Simulation summary

[DFT (PBEsol)] GaScSi₂O₇ (C2): ⟨dNN⟩ (Ga site, 6-fold coordination) = 2.005 Å
[DFT (PBEsol)] InSc₆GaN₈ (C2/m): ⟨dNN⟩ (Ga site, 6-fold coordination) = 2.205 Å
[r2SCAN meta-GGA] GaScYN₃ (C2/m): ⟨dNN⟩ (Ga site, 6-fold coordination) = 2.245 Å
[DFT (PBE)] GaSc₄YN₆ (C2): ⟨dNN⟩ (Ga site, 6-fold coordination) = 2.278 Å
[DFT (PBEsol)] GaSc₅N₆ (C2/m): ⟨dNN⟩ (Ga site, 6-fold coordination) = 2.199 Å
[DFT (PBE)] Ge₂Ga₂Te₅ (Cm): ⟨dNN⟩ (Ga site, 6-fold coordination) = 2.947 Å
[DFT-LDA] GaSc₂N₃ (C2/m): ⟨dNN⟩ (Ga site, 6-fold coordination) = 2.155 Å
[r2SCAN meta-GGA] GaInCu₂O₄ (P2/m): ⟨dNN⟩ (Ga site, 6-fold coordination) = 2.023 Å
[r2SCAN meta-GGA] AlGa₃Y₂N₆ (Cm): ⟨dNN⟩ (Ga site, 6-fold coordination) = 2.402 Å
[DFT (PBEsol)] GaCuBaH₆ (F4̄3m) (remark: doubtful): ⟨dNN⟩ (Ga site, 6-fold coordination) = 1.898 Å
[r2SCAN meta-GGA] AlGa₃Sc₃N₇ (Cm): ⟨dNN⟩ (Ga site, 6-fold coordination) = 2.165 Å
[DFT (PBE)] ordered Sc₀.₈Ga₀.₂N (C2/m): ⟨dNN⟩ (Ga site, 6-fold coordination) = 2.219 Å
[DFT (PBEsol)] Al₃Ga₂Sc₂N₇ (Cm): ⟨dNN⟩ (Ga site, 6-fold coordination) = 2.132 Å
[DFT (PBE)] Al₂Ga₂ScN₅ (C2/m): ⟨dNN⟩ (Ga site, 6-fold coordination) = 2.137 Å
[DFT (PBEsol)] GaSc₆N₇ (C2/m): ⟨dNN⟩ (Ga site, 6-fold coordination) = 2.198 Å
[PBE+D3(BJ)] GaSb3Se3Te3 (Cm): ⟨dNN⟩ (Ga site, 6-fold coordination) = 2.875 Å
[PBE+D3(BJ)] GaAuCl₄ (C2/m): ⟨dNN⟩ (Ga site, 6-fold coordination) = 2.408 Å
[PBE+D3(BJ)] ordered Ga₂Se₁.₅Te₁.₅ (P2/m): ⟨dNN⟩ (Ga site, 6-fold coordination) = 2.747 Å
[DFT (PBE)] GaInN2 (C2/m): ⟨dNN⟩ (Ga site, 6-fold coordination) = 2.255 Å
[DFT (PBEsol)] W₂GaCuO₈ (C2/c): ⟨dNN⟩ (Ga site, 6-fold coordination) = 1.986 Å
[DFT (PBEsol)] GaInO₃ (C2/m): ⟨dNN⟩ (Ga site, 6-fold coordination) = 2.045 Å
[DFT (PBE)] AlGa₆N₇ (C2/m): ⟨dNN⟩ (Ga site, 6-fold coordination) = 2.127 Å
[DFT (PBEsol)] GaInSc₄N₆ (C2/m): ⟨dNN⟩ (Ga site, 6-fold coordination) = 2.197 Å
[DFT (PBEsol)] GaLiAs₂O₇ (C2): ⟨dNN⟩ (Ga site, 6-fold coordination) = 1.972 Å
[DFT (PBE)] ordered Sc₀.₈₇₅Ga₀.₁₂₅N (C2/m): ⟨dNN⟩ (Ga site, 6-fold coordination) = 2.224 Å
[DFT (PBE)] Ga₂Sc₅N₇ (C2/m): ⟨dNN⟩ (Ga site, 6-fold coordination) = 2.202 Å